Task: estimate the r2SCAN result for orthorhombic DyV₂Fe₁₀ in Immm.
Answer: density 7.85 g/cm³, energy above competing phases 56 meV/atom and states at Fermi level 0.52 per eV per atom

Task: estimate the r2SCAN+rVV10 result for zinc-blende CaTe.
Answer: density 3.19 g/cm³ and cohesive energy 3.96 eV/atom
As measured, CaTe (B1, Fm-3m) has a density of 4.33 g/cm³. As measured, CaTe (Fm-3m) has a cohesive energy of 662 kJ/mol (heats of formation).

Q: What does r2SCAN give for rhombohedral Pt₃Ag₄ in R3̄m?
A: The density is 14.95 g/cm³, the energy above competing phases is 0 meV/atom, the cohesive energy is 4.15 eV/atom and the states at Fermi level is 0.37 per eV per atom.

Task: estimate the r2SCAN result for cubic Li₂Pt₃Ge in P4₃32.
Answer: density 11.48 g/cm³, energy above competing phases 28 meV/atom, cohesive energy 4.62 eV/atom and states at Fermi level 0.34 per eV per atom

Task: estimate the r2SCAN+rVV10 result for NiAs-type ScTe.
Answer: density 5.64 g/cm³, energy above competing phases -15 meV/atom, cohesive energy 4.70 eV/atom and states at Fermi level 0.68 per eV per atom
Experiment gives ScTe (P63/mmc) a density of 5.65 g/cm³ (hexagonal, 298 K).

Q: What does r2SCAN give for triclinic Gd₂AsO₅ in P1̄?
A: The density is 6.55 g/cm³, the energy above competing phases is 93 meV/atom and the cohesive energy is 5.98 eV/atom.

Task: estimate the r2SCAN result for KZnP in P63/mmc.
Answer: density 3.10 g/cm³, energy above competing phases -106 meV/atom and cohesive energy 2.50 eV/atom

Q: What does r2SCAN give for tetragonal ScPdBC in P4/nmm?
A: The density is 5.84 g/cm³, the energy above competing phases is 174 meV/atom, the cohesive energy is 6.01 eV/atom and the states at Fermi level is 0.21 per eV per atom.

Q: What does r2SCAN give for Pd3Zn10 in Cm?
A: The density is 8.76 g/cm³, the energy above competing phases is 7 meV/atom, the cohesive energy is 2.42 eV/atom and the states at Fermi level is 0.26 per eV per atom.

Q: What does r2SCAN give for monoclinic Lu₂UO₆ in P2/c?
A: The density is 10.46 g/cm³, the energy above competing phases is 8 meV/atom and the cohesive energy is 7.15 eV/atom.

Q: What does r2SCAN give for cubic spinel ZnGa₂O₄?
A: The density is 6.15 g/cm³, the energy above competing phases is -56 meV/atom and the cohesive energy is 4.62 eV/atom.
Measurements on it find a density of 6.1544 g/cm³.

Q: What does r2SCAN+rVV10 give for DySb3S6 in P21/m?
A: The density is 5.09 g/cm³ and the energy above competing phases is 48 meV/atom.

Task: estimate the r2SCAN+rVV10 result for Ta2Ge in I4/mcm.
Answer: density 14.49 g/cm³, energy above competing phases 58 meV/atom, cohesive energy 7.27 eV/atom and states at Fermi level 0.58 per eV per atom

Q: What does r2SCAN give for monoclinic Ti₆C₂N in C2/m?
A: The density is 4.64 g/cm³, the energy above competing phases is 37 meV/atom, the cohesive energy is 6.30 eV/atom and the states at Fermi level is 0.85 per eV per atom.

Q: What does r2SCAN give for hexagonal DyAgHg in P6₃/mmc?
A: The density is 11.67 g/cm³, the energy above competing phases is 11 meV/atom and the states at Fermi level is 0.53 per eV per atom.

Q: What does r2SCAN give for hexagonal PrPdSb in P6₃/mmc?
A: The density is 8.23 g/cm³, the energy above competing phases is 20 meV/atom and the states at Fermi level is 0.33 per eV per atom.

Task: estimate the r2SCAN result for orthorhombic Ba₆PtCu in Amm2.
Answer: density 4.79 g/cm³, energy above competing phases 78 meV/atom, cohesive energy 2.95 eV/atom and states at Fermi level 0.95 per eV per atom

Task: estimate the r2SCAN result for Nb4BeC2 in Cmcm.
Answer: density 7.31 g/cm³, energy above competing phases -3 meV/atom, cohesive energy 6.92 eV/atom and states at Fermi level 0.35 per eV per atom

Task: estimate the HSEsol result for monoclinic TbTiO₃F in C2/m.
Answer: density 5.67 g/cm³ and energy above competing phases 43 meV/atom

Task: estimate the r2SCAN result for orthorhombic Ca₃Cu₄Zn₄ in Immm.
Answer: density 5.23 g/cm³, energy above competing phases 69 meV/atom, cohesive energy 2.68 eV/atom and states at Fermi level 0.38 per eV per atom

Q: What does r2SCAN give for Nb4AlC3 in P63/mmc?
A: The density is 6.95 g/cm³, the energy above competing phases is 10 meV/atom, the cohesive energy is 7.17 eV/atom and the states at Fermi level is 0.28 per eV per atom.
Experimentally, it has a density of 7.06 g/cm³ (theoretical density from lattice parameters).

Task: estimate the r2SCAN result for cubic BaSrLuBiO₆ in F4̄3m.
Answer: density 7.69 g/cm³, energy above competing phases 43 meV/atom and cohesive energy 5.38 eV/atom

Task: estimate the r2SCAN result for tetragonal FeCo₂ in P4/mmm.
Answer: density 8.54 g/cm³, energy above competing phases 13 meV/atom, cohesive energy 4.84 eV/atom and states at Fermi level 0.72 per eV per atom

Q: What does r2SCAN+rVV10 give for K2AsTe3 in P21/c?
A: The density is 3.95 g/cm³, the energy above competing phases is 46 meV/atom and the cohesive energy is 2.74 eV/atom.

Q: What does r2SCAN give for wurtzite BeTe in P63mc?
A: The density is 5.01 g/cm³ and the cohesive energy is 3.49 eV/atom.
In experiments on BeTe (F-43m), the density is 5.09 g/cm³ and the cohesive energy is 661 kJ/mol (heats of formation).

Q: What does r2SCAN+rVV10 give for trigonal La₄Si₂I₃ in P3̄m1?
A: The density is 5.19 g/cm³, the energy above competing phases is 19 meV/atom, the cohesive energy is 4.73 eV/atom and the states at Fermi level is 0.34 per eV per atom.

Task: estimate the r2SCAN+rVV10 result for CuIn5Te8 in P-4.
Answer: density 5.81 g/cm³, energy above competing phases 8 meV/atom and cohesive energy 3.07 eV/atom

Q: What does r2SCAN give for monoclinic Fe₂Ni₈Ge in C2/m?
A: The density is 8.98 g/cm³, the energy above competing phases is 60 meV/atom, the cohesive energy is 4.69 eV/atom and the states at Fermi level is 0.70 per eV per atom.

Q: What does r2SCAN give for ScTiO in P3m1?
A: The density is 4.43 g/cm³, the energy above competing phases is 122 meV/atom, the cohesive energy is 5.87 eV/atom and the states at Fermi level is 0.47 per eV per atom.

Q: What does r2SCAN+rVV10 give for monoclinic Si₂TeSe in Pm?
A: The density is 4.45 g/cm³, the energy above competing phases is 408 meV/atom, the cohesive energy is 3.53 eV/atom and the states at Fermi level is 0.05 per eV per atom.

Task: estimate the r2SCAN result for HfGe2 in Cmcm.
Answer: density 10.05 g/cm³, energy above competing phases -22 meV/atom and states at Fermi level 0.26 per eV per atom

Q: What does r2SCAN give for monoclinic Sc₃Te₂Se₂ in C2/m?
A: The density is 5.10 g/cm³, the energy above competing phases is 19 meV/atom, the cohesive energy is 4.78 eV/atom and the states at Fermi level is 0.33 per eV per atom.